At the HISS level, a (100)-oriented surface of Mo5Ag (space group No. 10) (thickness t = 8.0 Å) shows an average DOS within approximately ±0.2 eV of the Fermi level of 0.479 states/eV per atom.

At the r²SCAN level, a (001)-oriented surface of RhCo (space group No. 12) (thickness t = 12.9 Å) (remark: doubtful: it includes the strain energy of another functional's geometry) shows a γ_surf of 2.15 J m-2.